Computed values

Within PBEsol, gold scandium sulfide (AuScS2) in R-3m is found to have a formation energy of -1.20 eV/atom.
ordered Sr0.25Ba0.75S in P4/mmm was studied in r2SCAN, where its calculated smallest direct gap equals 2.591 eV.
Within PBEsol, ordered Mg0.25Cd0.75Te in I-42m is found to have a volume of 34.0 Å³/atom.
yttrium scandium indium nitride (YScIn2N4) in I4/mmm was studied in PBEsol, where its elastic constant C44 equals 118.7 GPa, its Poisson's ratio (Hill average) equals 0.239, its longitudinal speed of sound in a polycrystal equals 6.943 km/s, its transverse speed of sound in a polycrystal equals 4.068 km/s and its elastic Debye temperature equals 575.2 K.
Within r2SCAN, calcium lanthanum tantalum oxide (Ca2LaTaO6) in R-3 ((0001)-plane biaxial strain: -0.8%) is found to have a lattice constant a of 5.879 Å, a lattice constant c of 14.35 Å, a density of 5.755 g/cm³, a mean distance to the nearest neighbour of 2.097 Å, a shortest distance from Ca to its first shell of neighbours of 2.294 Å and a longest distance from Ca to its first shell of neighbours of 2.531 Å.
Within LDA, hafnium vanadium nitride (HfV3N2) in Amm2 (fixed HfZr3N2 cell) is found to have a magnetic moment of 0.15 μB/atom.
GaB2P3 in P3m1 (+1.6% biaxial strain in the (0001) plane) was studied in PBEsol, where its volume equals 14.5 Å³/atom.
potassium thallium indium oxide (K2TlInO4) in P2/m was studied in r2SCAN+D3(BJ)-ATM (remark: without LO-TO splitting), where its highest zone-center phonon equals 476 cm-1.
Within HSE06, the Sr-Mg-Zn compound SrMgZn2 in R-3m (fixed SrMgCu2 cell) is found to have a lowest optical phonon at the zone centre (negative if imaginary) of 90.44 cm⁻¹.
Within HSE06+D3, Al2SeSBr2 in P-1 is found to have a volume of 28.8 Å³/atom.
yttrium indium gallium nitride (YIn2Ga2N5) in Imm2 was studied in r2SCAN+D3(BJ)-ATM+SOC, where its calculated smallest direct gap equals 1.008 eV.
Within EAM (force field), the Ta-Pt compound TaPt in Pmma (-2% [001] uniaxial strain) (remark: doubtful: it relaxed to a cell whose proportions differ from the given one's by over 8%) is found to have a volume of 16.6 Å³/atom.
Within HSE06, scandium indium gallium nitride (ScIn3GaN5) in R3m ((0001)-plane biaxial strain: -0.75%) (remark: without LO-TO splitting) is found to have a highest zone-center phonon of 707 cm-1.
LiGePSe in R3m was studied in PET-OMat-S (machine-learned potential) (remark: without LO-TO splitting), where its highest zone-center phonon equals 413 cm-1.
MgLuNO in P4/mmm was studied in TM, where its volume equals 11.8 Å³/atom.
KAlSeTe in I212121 was studied in DD-r2SCANH, where its calculated band gap equals 4.16 eV.
YInO3 in Pnma was studied in rev-vdW-DF2, where its calculated smallest direct gap equals 2.760 eV.
HfPtSe3Te in P3m1 (+1.5% biaxial (0001) strain at constant perpendicular cell length) was studied in r2SCAN+D3(BJ), where its energy relative to the unstrained cell equals 5.486 meV/atom and its mean in-plane stress, positive in tension equals 2.303 GPa.
Within HISS, zirconium tungsten carbide (Zr2W2C3) in R-3m is found to have a calculated band gap of 0.00 eV.
L12 TiZn3 in Pm-3m was studied in PBEsol, where its density of states within about 0.4 eV of the Fermi level equals 0.718 states/eV per atom, its shear modulus (Hill average) equals 44.42 GPa, its Young's modulus (Hill average) equals 118.0 GPa, its elastic constant C11 equals 136.8 GPa, its elastic constant C12 equals 103.7 GPa and its elastic constant C44 equals 83.83 GPa.
gadolinium rhodium hydride (GdRhH6) in R-3m was studied in r2SCAN (remark: without LO-TO splitting), where its highest zone-center phonon equals 2051 cm-1.
yttrium germanide (YGe2) in P6/mmm was studied in PBEsol, where its density of states within about 0.2 eV of the Fermi level equals 0.468 states/eV per atom and its mean Fermi velocity equals 6.901 10⁵ m/s.
Within r2SCAN+rVV10, scandium cobalt nickel boride (Sc2CoNi5B4) in Cmmm is found to have a volume of 10.2 Å³/atom.
Within PET-OMAD-S (machine-learned potential), silver indium gallium oxide (Ag3In2GaO6) in C2/m is found to have a shear modulus (Hill average) of 35.97 GPa, a Young's modulus (Hill average) of 98.68 GPa, a highest zone-centre vibration of the computed cell of 611.4 cm⁻¹, an energy of mixing from AgInO2 and AgGaO2 in the R-3m structure of 11.34 meV/atom, a Poisson's ratio (Hill average) of 0.372 and a longitudinal speed of sound in a polycrystal of 4.924 km/s.
Within PBEsol, Zr4CuGa in I422 (remark: without LO-TO splitting) is found to have a highest zone-center phonon of 273 cm-1.
Within PET-OMat-S+D3(BJ) (machine-learned potential), Mg3ZnGe2O8 in P-3m1 is found to have a shear modulus (Hill average) of 46.97 GPa, a Young's modulus (Hill average) of 124.3 GPa, an elastic constant C11 of 157.4 GPa, an elastic constant C12 of 98.44 GPa, an elastic constant C13 of 61.91 GPa and an elastic constant C33 of 322.4 GPa.
Within PBEsol, the V-Ni-Pd compound V4NiPd in Cmmm ((001)-plane biaxial strain: -3%) (remark: without LO-TO splitting) is found to have a highest zone-center phonon of 325 cm-1.
Within BEEF-vdW, MgP4 in P21/c is found to have a formation energy of -0.35 eV/atom.
cesium gold magnesium telluride (CsAuMgTe2) in Cmme ((010)-plane biaxial strain: +1.5%) was studied in PBEsol, where its volume equals 35.0 Å³/atom.
Within HSE06, Ca3S2BrCl in Cm is found to have a formation energy of -2.32 eV/atom.
Within LDA+U, Ba4CuPdO6 in C2/m is found to have a density of states within about 0.4 eV of the Fermi level of 0.372 states/eV per atom.
Within PBEsol, CsCl in P63/mmc is found to have a lowest optical phonon at the zone centre (negative if imaginary) of 41.16 cm⁻¹.